an optimally tuned hybrid with spin-orbit coupling run on orthorhombic RbSb (P212121, #19), based on the r²SCAN-rVV10 crystal structure finished: calculated minimum vertical gap between the valence and conduction bands = 1.35 eV; vs measured: band gap 0.88 eV